Computed values

[DLPNO-CCSD(T)/CBS//B3LYP-D4 plus ωB97M-V/SMD solvation] the aqueous reaction CH3C(O)OOH + GeH2(SiH3)2 → CH3COOH + GeH2(SiH3)(OSiH3), undissociated molecules at 1 mol/L in pure water, no explicit solvent (remark: checked against only a few measurements): reaction free energy at 25 °C = -425.1 kJ/mol